crystal & symmetry & system & method & remark & calculated E$_{g}$ [eV] & lab value \\
\hline
tetragonal InGa$_{2}$AlSb$_{4}$ & P$\bar{4}$2m, no. 111 & under biaxial strain of -1% in the (001) plane & HSE06 & - & 0.83 & - \\
orthorhombic YPdAl$_{2}$ & Cmcm, no. 63 & - & LDA & - & 0.00 & - \\
rock-salt rubidium chloride & - & - & WC & - & 4.92 & band gap 8.5 eV (rock salt, mostly low-temperature values) \\
trigonal Ga$_{7}$AlN$_{5}$As$_{3}$ & P3m1, no. 156 & - & HSEsol & - & 0.00 & - \\
Zn6PbS6Se & R3m & on the lattice of Zn6HgS6Se & Hartree-Fock & - & 6.51 & - \\
monoclinic Cu$_{2}$ZnSnSe$_{3}$Te & Cm, no. 8 & - & HSEsol+SOC & doubtful & 0.33 & - \\
Sr3MgO4 & Cmmm & - & LDA & - & 3.05 & - \\
LaPtZn & P63/mmc & - & PBEsol & - & 0.00 & - \\